- orthorhombic copper germanate (Pmma, orthorhombic), Ga_Cu defect, 1/6 substitution: r²SCAN+rVV10 (remark: not the ground state; doubtful: two programs disagree under rVV10) net spin moment of the cell 4.001 μB, largest spin moment on one atom 0.639 μB
- NbMnNiGa (F-43m, cubic): GGA-PBEsol volume 12.9 Å³/atom